Compound & Symmetry & Functional & Result \\
\hline
BeZnSi2P4 & Fmm2, #42 & hybrid DFT (HSE06) & calculated band gap 1.57 eV \\
BaHfAs2 & P63/mmc & vdW-DF2 & density of states within about 0.2 eV of the Fermi level 0.164 states/eV per atom \\